Computed values

crystal; functional; remark; result
Nb (110)–ML GaS interface; r²SCAN+rVV10 with HSE06 band edges; "the sheet didn't stay whole; this method failed a lab check: a barrier's change between two contacts, against spectra"; "Schottky barrier height for electrons 1.607 eV; Schottky barrier height for holes 1.667 eV"
ZrNi3 on GaN(000-1); DFT (r2SCAN); -; interfacial energy 1.66 J m⁻²
F-43m TiPtGe(100) on P4/nmm NaMgAs(001); r²SCAN+rVV10 with HSE06 band edges; -; "valence band step from NaMgAs to TiPtGe 1.33 eV; conduction band step from NaMgAs to TiPtGe 1.07 eV"
BaNiO3 (11-20) on CsHgF3 (110); r²SCAN+rVV10 with HSE06 band edges; -; "valence band step from CsHgF3 to BaNiO3 0.11 eV; conduction band step from CsHgF3 to BaNiO3 0.98 eV"